First-principles data

Task: estimate the r²SCAN result for AuPt₅ intermetallic [C2/m] (at 16 GPa).
Answer: electronic density of states near the Fermi level (within about 0.2 eV) 1.315 states/eV per atom, Voigt–Reuss–Hill shear modulus 69.30 GPa, VRH Young's modulus 194.4 GPa, VRH Poisson's ratio 0.403, polycrystalline longitudinal sound velocity 4.407 km s⁻¹ and speed of sound (shear waves, polycrystal) 1.777 km s⁻¹

Task: estimate the GGA-PBEsol result for the yttrium bismuth antimonide Y₄BiSb₃ [Cmmm] (at 1 GPa).
Answer: electronic density of states near the Fermi level (within about 0.2 eV) 0.150 states/eV per atom

Task: estimate the HSE result for Co₅Al₃ intermetallic [P3m1].
Answer: electronic density of states near the Fermi level (within about 0.2 eV) 0.322 states/eV per atom, spin polarization near the Fermi level -14.28 % and largest atomic spin magnetic moment 2.208 μ_B

Task: estimate the DFT-LDA result for NbMn₄Co intermetallic [F-43m].
Answer: electronic density of states near the Fermi level (within about 0.2 eV) 0.899 states/eV per atom and largest atomic spin magnetic moment 0.001 μ_B

Task: estimate the r²SCAN result for Ti6CoPt [I4/mmm] (-2% biaxial strain in the (001) plane) (remark: doubtful: the average over energy may be far from the value at the Fermi level itself, and can even change the other way).
Answer: electronic density of states near the Fermi level (within about 0.2 eV) 1.148 states/eV per atom

Q: What does r²SCAN give for MnFe₅PtCo intermetallic [Amm2] (at 5 GPa)?
A: The electronic density of states near the Fermi level (within about 0.2 eV) is 0.397 states/eV per atom, the spin polarization near the Fermi level is -20.66 % and the largest atomic spin magnetic moment is 3.187 μ_B.

Task: estimate the HSE result for Y3Ru2Al [P4/mmm].
Answer: electronic density of states near the Fermi level (within about 0.2 eV) 0.430 states/eV per atom, Voigt–Reuss–Hill shear modulus 50.82 GPa, VRH Young's modulus 129.1 GPa, C11 177.2 GPa, C12 57.84 GPa and C13 62.72 GPa

Q: What does r²SCAN give for Cd₄GeTe₅ [R-3m] (on the lattice of Cd4SnTe5)?
A: The electronic density of states near the Fermi level (within about 0.2 eV) is 0.226 states/eV per atom.

Task: estimate the DFT-LDA result for h-N₃W₂ (at 4.5 GPa).
Answer: electronic density of states near the Fermi level (within about 0.2 eV) 0.416 states/eV per atom

Q: What does r²SCAN give for the iron titanium silicide Fe₄Ti₃Si [Im-3m] (at 5 GPa)?
A: The electronic density of states near the Fermi level (within about 0.2 eV) is 0.103 states/eV per atom.

Task: estimate the TM result for AgCu₈ intermetallic [P-31m] (remark: doubtful: the k-mesh, or the interpolation on it, may be too coarse).
Answer: electronic density of states near the Fermi level (within about 0.2 eV) 0.270 states/eV per atom

Q: What does GGA-PBEsol give for AsBi₂PSc₄ [P2/m] (-2% biaxial strain in the (010) plane)?
A: The electronic density of states near the Fermi level (within about 0.2 eV) is 0.323 states/eV per atom, the E_strained − E_unstrained is 7.639 meV per atom and the average of the two in-plane principal stresses (tension taken as positive) is -2.903 GPa.